DFT results

Formula, Space group, Theory, Result, lab value
uranium cobalt boride UCo4B, "P6/mmm, hexagonal", DFT (r2SCAN), U 6d projected DOS at the Fermi level (states/eV per U atom) 0.47; U 5f projected DOS at the Fermi level (states/eV per U atom) 1.12; Co 3d projected DOS at the Fermi level (states/eV per Co atom) 0.98; B 2p projected DOS at the Fermi level (states/eV per B atom) 0.18, -
BaCr2(P2O7)2, "P-1, triclinic", r²SCAN+U, elastic constant C11 180 GPa; elastic constant C12 37.7 GPa; elastic constant C13 6.3 GPa; elastic constant C22 184 GPa; elastic constant C23 7.6 GPa; elastic constant C33 122 GPa, -
C10H12CoN2O8S2, "C2/c, monoclinic", r²SCAN+rVV10, average N Bader charge -1.32 e; average H Bader charge 0.29 e; average Co Bader charge 1.44 e; average C Bader charge 0.18 e; average O Bader charge -1.37 e; average S Bader charge 3.41 e, -
magnesium palladium hydride Mg2Pd6H, "Fm-3m, cubic", DFT (r2SCAN), ε_1 at 633 nm -0.72; imaginary permittivity ε″ at 633 nm 15, -
thallium lanthanum bismuth sulfide Tl3La2BiS6, "C2/m, monoclinic", hybrid DFT (HSE06), theoretical bandgap 1.85 eV, -
TiCl2 (titanium dichloride), "Pc, monoclinic", r²SCAN+U+rVV10 shifted to the HSE06 gap, refractive index at 589 nm normal to the bc plane 1.99; n_c(589 nm) 2.62; refractive index along the b axis at 589 nm 2.74, -
Ca2As2Te, I4/mmm, r²SCAN+rVV10, density of states at the Fermi level 0.27 per eV per atom, -
Mn-Ni-Pt-Zn compound MnNiPtZn, "I-4m2, tetragonal", DFT (r2SCAN), distance between the nearest manganese and nickel atoms 2.62 angstrom; distance between the nearest manganese and platinum atoms 2.62 angstrom; distance between the nearest nickel and zinc atoms 2.62 angstrom, -
Mn2AlSi, I4/mmm, DFT (r2SCAN), net magnetic moment μ 0.00 μ_B/atom, -
Th(HPO3)2, "P-3m1, trigonal", r²SCAN+rVV10, Bader volume averaged over Th sites 18.6 Å³; Bader volume averaged over H sites 10.2 Å³; Bader volume averaged over P sites 3.6 Å³; Bader volume averaged over O sites 18.0 Å³, -
Sc3Cu4, I4/mmm, DFT (r2SCAN), plasma energy ħω_p 3.46 eV; root mean square (RMS) electron velocity on the Fermi surface 4.03 ×10⁵ m/s; bulk resistivity × electron mean free path 18.3 ×10⁻¹⁶ Ω m²; lowest plasma frequency ω_p 1.96 eV; largest principal plasma frequency 4.00 eV; best-axis ρλ 14.0 ×10⁻¹⁶ Ω m², -
BN (boron nitride), "P-6m2, hexagonal", r²SCAN+rVV10, formation energy -1.41 eV per atom, "BN (hexagonal, P63/mmc): formation enthalpy = -254.4 kJ/mol (298 K)"